When Sn randomly substituted for Si in cobalt disilicide (CoSi2) (space group Fm-3m) (Si-site fraction 18%, overall site fraction 12.1/100) is calculated with GGA-PBEsol, the shortest distance from Sn to the nearest Sn is 2.77 Å, the shortest distance from Sn to the nearest Co is 2.38 Å, the shortest distance from Sn to the nearest Si is 2.66 Å, the shortest distance from Co to the nearest Co is 2.83 Å, the shortest distance from Co to the nearest Si is 2.16 Å and the shortest distance from Si to the nearest Si is 2.46 Å.